First-principles data

## ZnIn4P4S (R3m)
HSE06+D3 results
formation energy from the elements: -0.4 eV per atom

## Ca3Ga2N4 (C2/c)
DFT (r2SCAN) results
formation energy from the elements: -0.9 eV per atom

## LiHf7N8 (Fm-3m)
DFT (r2SCAN) results
formation energy from the elements: -1.9 eV per atom

## FeAlO(PO4) (P21/c)
r2SCAN+U results
formation energy from the elements: -2.6 eV per atom

## HfTi4N4 (I4/m)
DFT-PBEsol results
formation energy from the elements: -1.8 eV per atom

## Ca4Cd3Pb (I4/mmm)
r2SCAN+rVV10 results
formation energy from the elements: -0.5 eV per atom

## InSnTe (R-3m)
DFT (r2SCAN) results
formation energy from the elements: -0.3 eV per atom

## Ir2B (P63/mmc)
DFT (LDA) results
formation energy from the elements: -0.1 eV per atom